Calculated properties

Crystal & System & Functional & Remark & Mean polar displacement of Ti along a [Å] & Mean polar displacement of Ti along b [Å] & Mean polar displacement of Ti along c [Å] \\
\hline
perovskite CaTiO3 with 3 Hf for Ti in 8 formula units & one quasi-random cell, stress-free, space group P1, pseudocubic axes a ≤ b ≤ c & LDA & not checked against measurements; includes local shifts around the defects & 0.040 & 0.022 & 0.030 \\